First-principles data

With r2SCAN meta-GGA, we obtain for a Ga atom (bonded to 4 O; 3.99 Å from the defect) (the lower in coupling of 2 such) at an O vacancy (charge 0; the missing O was bonded to 1 In, 1 Ga and 2 Zn; nearest metals Ga at 1.8 Å, In at 2.3 Å, Zn at 2.5 Å, Zn at 2.5 Å and Zn at 3.2 Å) in glassy InGaZnO$_4$ (remark: such values missed their lab check; a learned potential made the glass) a quadrupole coupling C_Q of ⁷¹Ga of 8.0 MHz and a field-gradient asymmetry η of 0.79.
With rev-vdW-DF2, we obtain for a parallel bilayer of MgCl2 on H-MoTe2 in AbA CaB stacking (sites lettered from the bottom, anions in capitals, strained to a common lattice) (remark: not checked against measurements) an electrostatic potential step (vacuum above minus below) of 178.8 mV, an interlayer shear mode of rigid layers of 13.8 cm-1 and an interlayer breathing mode of rigid layers of 33.0 cm-1.
With r2SCAN+rVV10, we obtain for the reaction Al-O + H2O → Al-OH + H-O of one molecule with one Al-O bond in HfAl$_2$O$_5$ with an amorphous structure (attack at Al 4-fold coordinated by O, leaving O 3-fold coordinated by Al at 116° and 125° to the reacting bond, one 1.73 Å bond chosen for low TS and product energies) (remark: a learned potential made the glass) a zero-point correction to the energy of the molecule beside the bond before it reacts (relative to the free gas and the empty glass) of 0.09 eV.
With rev-vdW-DF2//r2SCAN+rVV10, we obtain for HfCl4 adsorbed on a full inhibitor layer of hexanethiol (bound by HexSH → C6H13S* + ½ H2; 6.1 per nm²), less one molecule per cell, on clean W(110) (supercell area of 1.48 nm²) (remark: not checked against measurements; the reference layer relaxed to a lower form) a molecular adsorption energy (negative if bound) of -0.44 eV.
With rev-vdW-DF2//r2SCAN+rVV10, we obtain for tetrakis(dimethylamido)hafnium adsorbed on a full inhibitor layer of bis(dimethylamino)dimethylsilane (bound by SiMe2(NMe2)2 + H* → SiC4H12N* + C2H7N; 2.1 per nm²), less one molecule per cell, on a-SiO$_2$ (4.1 OH/nm²) (supercell area of 1.45 nm²) (remark: not checked against measurements; one patch of a glass that a learned potential made; the reference layer relaxed to a lower form; the slab has a lower form) a molecular adsorption energy (negative if bound) of -0.68 eV.
With RPBE + Boltzmann transport, we obtain for CaCu5-type Cu$_5$Sr (space group P6/mmm, hexagonal) (remark: the same calculation in r2SCAN missed its lab check) an electron mean free path at 295 K, as ρλ over the phonon-limited resistivity (along a) of 11.6 nm, an electron mean free path at 295 K, as ρλ over the phonon-limited resistivity (along c) of 12.7 nm, a current-weighted electron mean free path at 295 K (along a) of 13.9 nm and a current-weighted electron mean free path at 295 K (along c) of 13.1 nm.
With HSE06 ΔSCF on r2SCAN geometries, we obtain for Cu on Ga's site in CuAu-I ordered InGaAs2 (space group P-4m2) (In and Ga in alternate (001) planes (the real alloy is mostly random), charge -2, atom: Ga with 4 As at 2.43 to 2.50 Å, 4.1 Å from the defect) (remark: such values missed their lab check, which had only other elements; one k-point can split like atoms by about 0.3 eV) a core-level Ga 2p binding-energy shift (relative to the perfect crystal) of -0.55 eV.
Calculations on the gas-phase dissociation IrCp(py)⁻ (rearranged) → IrCp⁻ + pyridine (py: pyridine) with ωB97M-V//ωB97X-D3(BJ) (remark: not checked against measurements; the ion is at best metastable; a dipole-bound anion wouldn't show in this basis) yield a dissociation energy at 0 K of 2.37 eV.
With scalar-relativistic ωB97M-V, we obtain for an isolated B⁰–Lu⁰ atom pair (lowest state found, impact parameter b = 0, vs. E$_{cm}$) (remark: not checked against measurements) a distance of closest approach (at 1 eV) of 1.691 Å, a distance of closest approach (at 3 eV) of 1.538 Å, a distance of closest approach (at 10 eV) of 1.283 Å, a distance of closest approach (at 30 eV) of 1.052 Å, a distance of closest approach (at 100 eV) of 0.817 Å and a distance of closest approach (at 300 eV) of 0.606 Å.
Calculations on the gas-phase dissociative ionization e⁻ + InMe2(NHtBu) → InMe(NHtBu) + CH3⁺ + 2 e⁻ with B2GP-PLYP-D3(BJ)//ωB97X-D3(BJ) (remark: not checked against measurements) yield a thermochemical threshold energy at 0 K of 12.43 eV.
With LAK + Boltzmann transport with a constant mean free path, we obtain for CaNiGe2 (space group Cmcm) (r2SCAN structure, axes c < a < b) (remark: the same calculation in r2SCAN missed its lab check) an apparent carrier density from the size of the mean Hall coefficient at 295 K of 4.27 ×10²² cm⁻³ and a Hall mobility at 295 K per nm of mean free path of 1.05 cm²/(V s).
With r2SCAN meta-GGA, we obtain for V_OH defect (one H inside an O vacancy) in a-In-Ga-Zn-O with In:Ga:Zn = 2:3:1 (averaged over sites) (remark: a learned potential made the glass; not checked against measurements; in r2SCAN it would probably ionise first at some sites) a lowest single-hop barrier (charge +1, from H on metal to a hydroxyl) of 1.25 eV and a lowest single-hop barrier (charge +1, H moves among the metals) of 1.26 eV.
Calculations on an O atom (of a hydroxyl; neighbours In at 2.14 Å (which has 4 O), In at 2.25 Å (6 O), In at 2.40 Å (6 O); H at 0.990 Å; 0.99 Å from the defect) at interstitial H (charge +1; as a hydroxyl; nearest metals In at 2.6 Å, In at 2.7 Å, In at 2.8 Å, Ga at 2.8 Å and In at 3.0 Å) in amorphous 3:1:1 indium-gallium-zinc oxide (spectrum broadened by 1 eV, photon energies calibrated using the experimental ZnO peak) with r2SCAN with half a core hole (remark: such values missed their lab check; a learned potential made the glass) yield an onset of the O K-edge absorption (where the cross-section reaches 0.25 Mb) of 533.21 eV, a centroid of the O K-edge absorption (over 528 to 548 eV) of 539.75 eV, a peak energy of the O K-edge absorption (1st of 3 peaks) of 535.0 eV, a peak energy of the O K-edge absorption (2nd of 3 peaks) of 539.2 eV and a peak energy of the O K-edge absorption (3rd of 3 peaks) of 540.7 eV.
With r2SCAN+rVV10, we obtain for the reaction O-H* + Mo(PhEt)2 → O-Mo(PhEt)(PhEt·H)* (Mo(PhEt)2 = bis(ethylbenzene)molybdenum) at a full inhibitor layer of aniline (bound by aniline + OH* → C6H6N* + H2O; 4.5 per nm²), less one molecule per cell, on amorphous Al2O3 with 7.2 OH per nm² (1.11 nm² cell) (remark: not checked against measurements; from a constrained structure, not a true saddle; one patch of a glass that a learned potential made; the slab has a lower form) a transition-state energy (relative to the separated reactants) of 6.06 eV, an activation barrier (from the adsorbed state) of 6.94 eV and a shift of the transition-state energy by the inhibitor (inhibited less uninhibited surface, each at its best site) of 5.79 eV.
Calculations on an O atom (bonded to 3 In and 1 Zn; to 3 In without the defect; 2.57 Å from the defect) at interstitial H (charge -1; as H on metal; nearest metals In at 1.8 Å, In at 2.0 Å, In at 2.9 Å, In at 2.9 Å and In at 3.0 Å) in amorphous In-Zn-O with In:Zn = 1:1 with HSE06 on r2SCAN geometries (remark: such values missed their lab check; a learned potential made the glass; usually not the lowest form at this charge) yield a quadrupole coupling C_Q of ¹⁷O of 2.32 MHz.
With r2SCAN+rVV10, we obtain for a free-standing (112) slab of tetragonal (P42/nmc) HfO$_2$ with 8 cation layers (indexed in a 3.6 × 3.6 × 5.2 Å basis, double-sided replacement of oxygen with NH, 1 per side per 36 Å² cell) (remark: not checked against measurements; it may have no barrier to the lower form; only metastable) a mean cation Bader charge in cation layer 1 (counted from the surface, mean of both faces) of 2.57 e, a mean cation Bader charge in cation layer 2 (counted from the surface, mean of both faces) of 2.64 e, a mean cation Bader charge in cation layer 3 (counted from the surface, mean of both faces) of 2.68 e and a mean cation Bader charge in cation layer 4 (counted from the surface, mean of both faces) of 2.67 e.
Calculations on Mn substituting for Si at the Σ11 (113)[1-10] symmetric tilt grain boundary in fluorite CoSi2 (substituting for Si 1.6 Å from the boundary plane, one solute atom per 0.94 nm²) with r2SCAN meta-GGA (remark: not checked against measurements) yield a segregation energy from a substitutional site in bulk CoSi2 (negative if bound) of -0.52 eV.
Calculations on gaseous CH2=CMeCOOMe (name: methyl methacrylate) with r2SCAN-D4//ωB97X-D3(BJ) yield an adiabatic ionization energy of 9.03 eV.
Calculations on the etch step Cl2(g) → Cl (held as an anion, near the surface but with no covalent bond to it) + Cl (on a further Si and a further Si), with the surface's Si-Si parted (the first reaction of Cl2 near the Si-Si back bond of (*Si)SiCl3; once the site has reacted with 2 Cl2) on mono-Cl-terminated Si(100)-(2×1) (one Cl bonded to each dimer atom) (cell area 1.18 nm²) with HSE06-D3(BJ)//r2SCAN+rVV10 (remark: r2SCAN+rVV10 missed its lab check on barriers; a higher saddle may lie on the way; another bond may react more easily; includes the strain of a crowded layer) yield an activation barrier (from the adsorbed state) of 1.12 eV, a transition-state energy (relative to the separated reactants) of 0.91 eV, a reverse barrier of 0.22 eV and an overall barrier (largest rise from any state to a later one) of 1.12 eV.
Calculations on the product complex of the gas-phase ligand exchange Ru(acac)2(CO)2 + Si2H6 → RuH(acac)(CO)2 + CH3C(O)CHC(CH3)OSiH2SiH3 (singlet; acac: acetylacetonate) with PBE0-D3(BJ)//ωB97X-D3(BJ) (remark: not checked against measurements) yield an enthalpy at 298 K relative to the separated reactants of -24.7 kJ/mol.
With r2SCAN+rVV10 with HSE06 band edges, we obtain for a copper interstitial defect in rhombohedral bismuth telluride (using elemental reference phases for the atomic chemical potentials) (remark: a lower state may be missing; not checked against measurements) a formation energy with Fermi level in mid gap of 0.46 eV and a most stable charge with Fermi level in mid gap of 1 e.
Calculations on the surface reaction cyclo[C(C)CCHCHCHCH](a) → CCHCHCHCHCC(a) on the Ru(10-15) facet with harmonic transition-state theory on optB88-vdW//rev-vdW-DF2 (remark: the same calculation in rev-vdW-DF2 missed its lab check on barriers) yield a log10 of the forward rate constant in s⁻¹ (200 °C) of 4.4, a log10 of the forward rate constant in s⁻¹ (300 °C) of 6.0, a log10 of the forward rate constant in s⁻¹ (400 °C) of 7.1 and a log10 of the backward rate constant in s⁻¹ (300 °C) of 7.9.
Calculations on a free-standing (112) slab of tetragonal (P42/nmc) Hf$_{0.5}$Zr$_{0.5}$O$_2$ with 7 cation layers (indexed with a = 3.6 Å, b = 3.6 Å, c = 5.2 Å, alternating Hf/Zr layers, no adsorbates) with LDA on r2SCAN+rVV10 geometries (remark: not checked against measurements) yield an energy of the crystal that it was cut from relative to the bulk monoclinic (P21/c) phase of 84.7 meV per cation.
Calculations on near-interfacial V_O in an amorphous Al$_2$O$_3$/InGaZn$_4$O$_7$ bilayer, both layers amorphous (0.1 Å into the a-Al$_2$O$_3$ from interface 1) with HISS (remark: one site in one model; one charge is only metastable; a nearby site is lower; a lower state of another sort isn't counted; a lower structure may be missing; the same calculation in HSE06 missed its lab check) yield a transition level above valence band of amorphous InGaZn4O7 (+2/+1) of 3.78 eV.